DFT results

crystal  system  method  remark  result
indium gallium oxide (amorphous, 2 In per 1 Ga)  O atom (bonded to 3 In and 1 Ga; 3.71 Å from the defect) at an O vacancy (charge 0; the missing O was bonded to 4 In; nearest metals In at 1.7 Å, In at 1.9 Å, In at 2.3 Å, In at 2.4 Å and Ga at 3.5 Å)  r2SCAN  such values missed their lab check; a learned potential made the glass; it may ionize in a larger cell  C_Q(¹⁷O) 3.34 MHz; electric field gradient asymmetry parameter 0.32
In-Ga-Zn oxide (amorphous, 1:1:2 metal atomic ratio)  O atom (bonded to 1 In, 1 Ga and 1 Zn; 2.97 Å from the defect) at an O vacancy holding two H (charge +2; as one H on metal and a hydroxyl; the missing O was bonded to 1 In, 1 Ga and 2 Zn; nearest metals Zn at 2.0 Å, Zn at 2.0 Å, In at 2.2 Å, Ga at 2.4 Å and Zn at 3.4 Å)  LAK on r2SCAN geometries  such values missed their lab check; a learned potential made the glass  C_Q(¹⁷O) 4.96 MHz
indium zinc oxide (amorphous, 1 In per 5 Zn)  O atom (bonded to 2 In and 2 Zn; 3.94 Å from the defect) at interstitial H (charge +1; as a hydroxyl; nearest metals Zn at 2.3 Å, Zn at 2.4 Å, In at 2.5 Å, In at 2.7 Å and Zn at 2.9 Å)  HSE06 on r2SCAN geometries  such values missed their lab check; a learned potential made the glass  C_Q(¹⁷O) 2.48 MHz
In-Ga-Zn oxide (amorphous, 3:2:1 metal atomic ratio)  O atom (bonded to 3 In; to 3 In and 1 Ga without the defect; 2.65 Å from the defect) at an O vacancy (charge +2; the missing O was bonded to 4 In; nearest metals In at 2.3 Å, In at 2.4 Å, In at 2.6 Å, In at 2.7 Å and Ga at 3.3 Å)  HSE06 on r2SCAN geometries  such values missed their lab check; a learned potential made the glass; the structure isn't a minimum in HSE06  C_Q(¹⁷O) 3.48 MHz
gallium zinc oxide (amorphous, 1 Ga per 2 Zn)  O atom (bonded to 1 Ga and 3 Zn at 1.89 to 2.09 Å) (the 2nd highest in coupling of 3 such), melt-quench model no. 5, without defects  r2SCAN with semicore states  such values missed their lab check; a learned potential made the glass  C_Q(¹⁷O) 2.32 MHz
amorphous In-Ga oxide (In:Ga = 1:5)  O atom (bonded to 4 Ga at 1.86 to 2.07 Å), defect-free, quenched sample 6  r2SCAN with semicore states  such values missed their lab check; a learned potential made the glass  C_Q(¹⁷O) -2.65 MHz
indium gallium oxide (amorphous, 1 In per 2 Ga)  O atom (bonded to 1 In and 2 Ga; 3.48 Å from the defect) at an O vacancy (charge +2; the missing O was bonded to 2 In and 1 Ga; nearest metals Ga at 2.0 Å, In at 2.1 Å, In at 2.5 Å, In at 3.0 Å and In at 3.2 Å)  LAK on r2SCAN geometries  such values missed their lab check; a learned potential made the glass  C_Q(¹⁷O) 5.71 MHz
In-Ga-Zn oxide (amorphous, 1:3:6 metal atomic ratio)  O atom (bonded to 1 Ga and 2 Zn; 3.26 Å from the defect) at an O vacancy (charge 0; the missing O was bonded to 4 Zn; nearest metals Zn at 1.6 Å, Zn at 1.8 Å, Zn at 1.8 Å, Zn at 2.9 Å and Zn at 3.1 Å)  LAK on r2SCAN geometries  such values missed their lab check; a learned potential made the glass  C_Q(¹⁷O) 2.66 MHz